Calculated properties

At the HSE06 level, an added N atom (bonded to 2 O at 1.29 to 1.35 Å and 2 Hf at 2.36 to 2.61 Å; at the interface) at an O vacancy with added N (charge +4; spin moment 1 μB; at the interface) in a stack of amorphous HfO2 on amorphous InGa3Zn2O8 (remark: one small model of the interface; includes a wider rearrangement of the stack; atoms move off their sites) shows an IAO-derived net atomic charge q(N) in the ground state of 0.09 e.

At the HSE06 level, an N atom (bonded to 2 Al at 1.89 to 1.90 Å and 2 Ga at 1.96 to 1.97 Å; 3.2 Å from the defect's centre; 4.1 Å into the Al0.25Ga0.75N from the interface at the Ga face (0001) of Al0.25Ga0.75N) at an N vacancy (charge 0; spin moment 1 μB; 4.0 Å into the Al0.25Ga0.75N from the interface at the Ga face (0001) of Al0.25Ga0.75N) in a stack of Al2O3 on Al0.25Ga0.75N(0001) (remark: one small model of the interface; the glass has partly ordered) shows an IAO-derived net atomic charge q(N) in the ground state of -0.95 e.

At the HSE06 level, an N atom (bonded to 4 Ga at 1.93 to 1.97 Å; 3.2 Å from the defect's centre; 6.2 Å into the GaN from the interface at the N face (000-1) of GaN) at an N vacancy (charge +1; 6.2 Å into the GaN from the interface at the N face (000-1) of GaN) in a stack of fully strained Al0.25Ga0.75N epilayer on GaN(0001) (remark: one small model of the interface; the alloy is an ordered stand-in) shows an IAO-derived net atomic charge q(N) in the ground state of -0.84 e.

At the HSE06 level, an added N atom (bonded to 2 O at 1.17 to 1.37 Å with an angle of 113°; 0.5 Å into the amorphous InGaZnO4 from the interface) at an O vacancy with added N (charge +5; 0.5 Å into the amorphous InGaZnO4 from the interface) in a stack of all-amorphous SiO2-on-InGaZnO4 stack (remark: one small model of the interface; includes a wider rearrangement of the stack; an unsure alignment; atoms move off their sites; the passivant doesn't stay bonded at the defect) shows an IAO-derived net atomic charge q(N) in the ground state of 0.33 e.

According to HSE06, an N atom (bonded to 3 Si at 1.71 to 1.93 Å; 4.2 Å from the defect's centre; 4.1 Å into the amorphous Si4O5N2 from the other interface) at a Si dangling bond (backed by two N and one O) with added O (charge -1; 2.7 Å into the amorphous Si4O5N2 from the interface) in a stack of Si4O5N2-on-silicon system with (001) substrate orientation (remark: one small model of the interface) has an IAO-derived net atomic charge q(N) in the ground state of -1.12 e.

At the HSE06 level, an N atom (bonded to 1 H at 1.05 Å, 1 N at 1.52 Å and 2 Si at 1.92 to 1.96 Å; 1.5 Å from the defect's centre; 2.2 Å into the amorphous Si3N4 from the interface at the metal face (0001) of Al0.25Ga0.75N) at an N dangling bond (backed by two Si and one Ga) (charge +1; 1.4 Å into the amorphous Si3N4 from the interface at the metal face (0001) of Al0.25Ga0.75N) in a stack of Si3N4 on the polar faces of Al0.25Ga0.75N (remark: one small model of the interface) shows an IAO-derived net atomic charge q(N) in the ground state of -0.54 e.

At the HSE06 level, an added N atom (bonded to 1 Ga at 1.94 Å, 2 Zn at 2.04 to 2.08 Å and 2 In at 2.13 to 2.42 Å; 6.3 Å into the amorphous InGaZn4O7 from the interface) at N on O's site with added H (charge 0; 6.8 Å into the amorphous InGaZn4O7 from the interface) in a stack of all-amorphous Al2O3-on-InGaZn4O7 stack (remark: one small model of the interface; includes a wider rearrangement of the stack) shows an IAO-derived net atomic charge q(N) in the ground state of -1.22 e.